Calculated properties

| Formula | Symmetry | Functional | Directional harmonic mean hole mass ⟨1/mh*⟩⁻¹ [m_0] |
|---|---|---|---|
| trigonal Ca1 Cu2 Se2 | P-3m1, trigonal | r²SCAN | 0.331 |